{"compound": "Cs2LaAgI6", "space_group": "P-3m1", "method": "r2SCAN+D4", "formation energy [eV per atom]": -1.70}
{"compound": "MgRhGa", "space_group": "P-62m", "method": "BLYP", "formation energy [eV per atom]": -0.57}
{"compound": "Mo3V", "space_group": "#63", "method": "PBEsol", "remark": "without LO-TO splitting", "highest Γ-point phonon frequency [1/cm]": 300}
{"compound": "Ga3BN2As2", "space_group": "#8", "method": "HSE06", "volume per atom [Å³/atom]": 14.6}
{"compound": "MnRu2As", "space_group": "#225", "method": "r2SCAN", "volume per atom [Å³/atom]": 13.5}
{"compound": "Mg2ScZrAu2In2", "space_group": "#115", "method": "PET-OMat-S (machine-learned potential)", "polycrystalline shear modulus in the Voigt-Reuss-Hill approximation [GPa]": 24.30, "aggregate Young's modulus Y (VRH) [GPa]": 66.21, "stiffness matrix element C11 [GPa]": 126.4, "stiffness matrix element C12 [GPa]": 40.81, "stiffness matrix element C13 [GPa]": 72.68, "stiffness matrix element C33 [GPa]": 94.77}
{"compound": "ordered Hf0.5Zr0.5O2", "space_group": "#65", "method": "r2SCAN", "calculated smallest direct gap [eV]": 4.141}
{"compound": "CsYIn2I4Br2", "space_group": "#1", "system": "+2% uniaxial strain along [001], other dimensions held", "method": "r2SCAN", "lowest optical-branch frequency at the BZ center (negative for an imaginary mode) [1/cm]": 24.50, "orientationally averaged refractive index in the long-wavelength limit": 1.942}
{"compound": "TiIrRhIn", "space_group": "#119", "method": "HSE06", "remark": "without LO-TO splitting", "highest Γ-point phonon frequency [1/cm]": 247}
{"compound": "Al4N3P", "space_group": "#8", "system": "+1.5% shear strain between [010] and [100]", "method": "DD-RSH-CAM", "calculated VBM–CBM gap [eV]": 1.49}
{"compound": "Ge5Se4Te", "space_group": "Immm", "method": "LDA", "calculated VBM–CBM gap [eV]": 0.00}
{"compound": "GeGaSbSe", "space_group": "P3m1", "method": "LDA", "remark": "doubtful: it relaxed to a cell whose proportions differ from the given one's by over 8%", "formation energy [eV per atom]": -0.18}
{"compound": "K3AgAu2Cl6", "space_group": "#12", "method": "PBEsol", "formation energy [eV per atom]": -1.11}
{"compound": "Zr2TiCo6Sn3", "space_group": "#71", "method": "r2SCAN", "average DOS within approximately ±0.4 eV of the Fermi level [states/eV per atom]": 0.270, "spin polarisation in the vicinity of the Fermi level [%]": 51.31, "frequency of the highest optical mode at Γ in the computed cell [1/cm]": 249.1, "largest on-site spin moment [μ_B]": 1.253, "ΔE_mix vs. Fm-3m ZrCo2Sn and Fm-3m TiCo2Sn [meV atom⁻¹]": 8.029}
{"compound": "MnRu3Ga2", "space_group": "#164", "method": "PBEsol", "lowest optical-branch frequency at the BZ center (negative for an imaginary mode) [1/cm]": 150.1}
{"compound": "AgIn2AsS2", "space_group": "I-4m2", "system": "at 2 GPa", "method": "HSE06", "cell parameter a [angstrom]": 4.130, "lattice constant c [angstrom]": 17.73, "density ρ [g cm⁻³]": 5.232, "mean nearest-neighbour (NN) spacing [angstrom]": 2.517, "shortest bond length from S to its first coordination sphere [angstrom]": 2.494, "d_max from S to its first coordination shell [angstrom]": 2.543}